crystal	space group	functional	remark	ΔE_mix vs. Fm-3m FeCoPt6 and Fm-3m FeCoNi6 [meV/atom]
FeCoNi2Pt4	I4/mmm	MACE-MPA-0 (machine-learned potential)	doubtful: the cell and its end members may not have kept one structure	-44.49